Sc₂In₂AlN₅ (scandium indium aluminum nitride) in R3m, external pressure of 8 GPa by r²SCAN => frequency of the lowest Γ-point optical mode (negative values denote imaginary frequencies) 92.87 cm-1, average electronic part of the relative permittivity 7.472, mean long-wavelength refractive index 2.733, optical anisotropy Δn (n_e − n_o) -0.034